Simulation summary

r²SCAN+rVV10 gives the point defect Bi_S in stibnite S₃Sb₂ (substitutional on Wyckoff letter c (multiplicity 4), antimony coordination number 3, mean neighbour distance 2.75 Å) a distance from the Bi atom to its nearest neighbour, S (charge +7) of 2.51 Å, a displacement of the Bi atom from the lattice site (charge +7) of 0.63 Å, a distance from the Bi atom to its nearest neighbour, S (charge +5) of 2.54 Å, a displacement of the Bi atom from the lattice site (charge +5) of 1.63 Å, a distance from the Bi atom to its nearest neighbour, S (charge +3) of 2.56 Å and a displacement of the Bi atom from the lattice site (charge +3) of 1.65 Å.